First-principles data

TaMoW3 (I4mm) by LDA -> N(E) within ~0.2 eV of E$_F$ 0.344 states/eV per atom
MgRbAs (P4/nmm) by GGA-PBEsol (remark: doubtful) -> average high-frequency dielectric constant 7.112, directionally averaged lattice thermal conductivity κ$_L$ at 300 K 2.991 W/(m·K), lattice thermal conductivity perpendicular to the c axis at 300 K 3.892 W/(m·K), c-axis lattice thermal conductivity at 300 K 1.188 W/(m·K), directionally averaged lattice thermal conductivity at 300 K without isotope scattering 3.047 W/(m·K), directionally averaged long-wavelength refractive index 2.667
Nb8V (I4/mmm) by r²SCAN -> volume per atom 17.5 A^3/atom
ZnBeGe$_2$N$_4$ (I-4) by GGA-PBEsol -> direction-averaged hole mass m$_h$ (harmonic mean) 0.496 m0, VRH shear modulus G 117.5 GPa, Hill-averaged Young's modulus 292.3 GPa, single-crystal elastic constant C11 282.2 GPa, single-crystal elastic constant C12 136.3 GPa
trigonal F6 Li1 Ti1 Tl1 (P312) by r²SCAN -> volume per atom 15.8 A^3/atom
IrNaSe$_2$ (R-3m) by PET-OMat-S+D3(BJ) (machine-learned potential) -> volume per atom 19.9 A^3/atom
ordered BeSe$_{0.4}$Te$_{0.6}$ (I-4m2) by HSE06 -> average electron effective mass 0.39 m0
WZr$_2$N (P6$_3$/mmc) by r²SCAN -> computed band gap 0.00 eV
TiGe (P2$_1$3) by HSE06 -> N(E) within ~0.2 eV of E$_F$ 0.677 states/eV per atom
AuVTi$_2$ (P4$_2$/mmc) by PET-MAD-S 1.6 (machine-learned potential) -> single-crystal elastic constant C44 69.97 GPa, Poisson's ratio ν$_H$ in the Hill approximation 0.284, polycrystalline longitudinal sound velocity 5.187 km s⁻¹, S-wave velocity of the polycrystalline material 2.847 km s⁻¹, Debye characteristic temperature from elastic data 377.0 K
wurtzite aluminum antimonide (P6$_3$mc), ε$_{biax}$ = +0.75% in the (0001) plane by AK13 -> computed band gap 1.80 eV; vs measured: unstrained AlSb (zincblende, F-43m): band gap = 1.63 eV
CuZnLa$_2$ (Amm2) by PET-OMat-S (machine-learned potential) -> B$_0$ 43 GPa